1. Zr2TaC2N in P3m1, (11-20) surface, 8.1 Å film: r²SCAN γ_surf 3.08 J/m2
2. Fr2TlRhF6(110) surface in Fm-3m, 9.8 Å thin film: GGA-PBEsol γ_surf 0.29 J/m2